DFT results

ZrS2 in P21/c, (001) surface, 9.3 Å film by r²SCAN (remark: doubtful: it includes the strain energy of another functional's geometry) → surface energy 0.92 J/m2
GST-124 (GeSb₂Te₄), free-standing 2D crystal by GGA-PBE (remark: doubtful) → ionization potential 4.51 eV
TaMo in R3̄m, #166 by r²SCAN → lattice constant a 9.164 Å, lattice constant c 5.516 Å
TaW₃Se₄Te₄ in P3m1, #156, neutral tellurium-on-selenium antisite (TeSe) (site 1 of 4), 36-atom cell by r²SCAN+rVV10 → mean outward shift of the defect site's first shell of neighbours 0.108 Å, largest shift of a host atom 0.108 Å
Rh2P in Fm-3m by GGA-PBEsol → formation energy -0.81 eV/atom
(112̄0)-oriented BaCa₂S₃ surface in P3̄m1, #164, 8.3 Å film by PBE+D3(BJ) → ionization potential 4.25 eV
HfSSe in C2/m, #12 by LDA → hole mass (harmonic mean over directions) 0.242 m_e
(001)-oriented rutile-type iridium(IV) oxide surface, 8.0 Å film by SevenNet-0 (machine-learned potential) → surface energy 1.65 J/m2